Computed values

Task: estimate the PET-OMAD-S (machine-learned potential) result for tetragonal Cd2OTe (space group #122) (under biaxial strain of -0.75% in the (100) plane).
Answer: strain-induced change in total energy 0.409 meV atom⁻¹ and half-trace of the in-plane stress tensor (compression negative) -0.338 GPa